Simulation summary

formula & space group & functional & result \\
\hline
trigonal AsBi$_{2}$Hf$_{4}$Sb & P$\bar{3}$m1 & DFT-r2SCAN & states at the Fermi level per eV per atom of its element (Hf 5d) 0.51; states at the Fermi level per eV per atom of its element (Bi 6s) 0.005; states at the Fermi level per eV per atom of its element (Bi 6p) 0.045; states at the Fermi level per eV per atom of its element (Sb 5s) 0.001; states at the Fermi level per eV per atom of its element (Sb 5p) 0.030; states at the Fermi level per eV per atom of its element (As 4s) 0.002 \\
V2RhPtH & P4/mmm & DFT-r2SCAN & states at the Fermi level per eV per atom of its element (V 3d) 0.90; states at the Fermi level per eV per atom of its element (Rh 4d) 0.28; states at the Fermi level per eV per atom of its element (Pt 5d) 0.17; states at the Fermi level per eV per atom of its element (H 1s) 0.011 \\
Sc2Fe3Ga4 & Fmmm & DFT-r2SCAN & states at the Fermi level per eV per atom of its element (Sc 3d) 0.64; states at the Fermi level per eV per atom of its element (Fe 3d) 0.59; states at the Fermi level per eV per atom of its element (Ga 4s) 0.050; states at the Fermi level per eV per atom of its element (Ga 4p) 0.29 \\
orthorhombic Zr-Rh-In compound ZrRhIn & Pnma & DFT-r2SCAN & states at the Fermi level per eV per atom of its element (Zr 4d) 0.76; states at the Fermi level per eV per atom of its element (Rh 4d) 0.28; states at the Fermi level per eV per atom of its element (In 5s) 0.028; states at the Fermi level per eV per atom of its element (In 5p) 0.26 \\
L21 Cu$_{2}$InTm & - & DFT-r2SCAN & states at the Fermi level per eV per atom of its element (Tm 5d) 0.66; states at the Fermi level per eV per atom of its element (Cu 3d) 0.083; states at the Fermi level per eV per atom of its element (In 5s) 0.016; states at the Fermi level per eV per atom of its element (In 5p) 0.30 \\
orthorhombic Ca-Fe-Ga compound CaFe$_{2}$Ga & Pmma & DFT-r2SCAN & states at the Fermi level per eV per atom of its element (Ca 3d) 0.26; states at the Fermi level per eV per atom of its element (Fe 3d) 0.72; states at the Fermi level per eV per atom of its element (Ga 4s) 0.041; states at the Fermi level per eV per atom of its element (Ga 4p) 0.41 \\
monoclinic YCu$_{3}$Si$_{2}$ (yttrium copper silicide) & C2/m & DFT-r2SCAN & states at the Fermi level per eV per atom of its element (Y 4d) 0.39; states at the Fermi level per eV per atom of its element (Cu 3d) 0.096; states at the Fermi level per eV per atom of its element (Si 3p) 0.30 \\
orthorhombic SrCaAuSi$_{3}$ (strontium calcium gold silicide) & Fmmm & DFT-r2SCAN & states at the Fermi level per eV per atom of its element (Sr 4d) 0.14; states at the Fermi level per eV per atom of its element (Ca 3d) 0.15; states at the Fermi level per eV per atom of its element (Au 5d) 0.024; states at the Fermi level per eV per atom of its element (Si 3p) 0.11 \\
tetragonal Sr-Pt-Ag compound Sr$_{4}$PtAg & P4/mmm & DFT-r2SCAN & states at the Fermi level per eV per atom of its element (Sr 4d) 0.57; states at the Fermi level per eV per atom of its element (Pt 5d) 0.063; states at the Fermi level per eV per atom of its element (Ag 4d) 0.018 \\
hexagonal Sr-Pd-Zn compound SrPdZn & P$\bar{6}$m2 & DFT-r2SCAN & states at the Fermi level per eV per atom of its element (Sr 4d) 0.41; states at the Fermi level per eV per atom of its element (Pd 4d) 0.12; states at the Fermi level per eV per atom of its element (Zn 3d) 0.006 \\
Ba4N12Te & R-3 & DFT-r2SCAN & states at the Fermi level per eV per atom of its element (Ba 5d) 0.29; states at the Fermi level per eV per atom of its element (N 2p) 0.45; states at the Fermi level per eV per atom of its element (Te 5s) 0.010; states at the Fermi level per eV per atom of its element (Te 5p) 0.093 \\
AgSn5 & Cmmm & DFT-r2SCAN & states at the Fermi level per eV per atom of its element (Ag 4d) 0.050; states at the Fermi level per eV per atom of its element (Sn 5s) 0.076; states at the Fermi level per eV per atom of its element (Sn 5p) 0.41 \\
tetragonal Ti-Zn compound Ti$_{3}$Zn$_{2}$ & I4/mmm & DFT-r2SCAN & states at the Fermi level per eV per atom of its element (Ti 3d) 1.11; states at the Fermi level per eV per atom of its element (Zn 3d) 0.014 \\
tetragonal Pt-Au compound PtAu$_{3}$ & I4/mmm & DFT-r2SCAN & states at the Fermi level per eV per atom of its element (Pt 5d) 0.33; states at the Fermi level per eV per atom of its element (Au 5d) 0.097 \\
Sc2Mn3Ge & Ama2 & DFT-r2SCAN & states at the Fermi level per eV per atom of its element (Sc 3d) 0.62; states at the Fermi level per eV per atom of its element (Mn 3d) 0.59; states at the Fermi level per eV per atom of its element (Ge 4s) 0.015; states at the Fermi level per eV per atom of its element (Ge 4p) 0.11 \\
trigonal AIS & P3m1 & r²SCAN+rVV10 & states at the Fermi level per eV per atom of its element (Ag 4d) 0.14; states at the Fermi level per eV per atom of its element (In 5s) 0.035; states at the Fermi level per eV per atom of its element (In 5p) 0.024; states at the Fermi level per eV per atom of its element (S 3p) 0.16 \\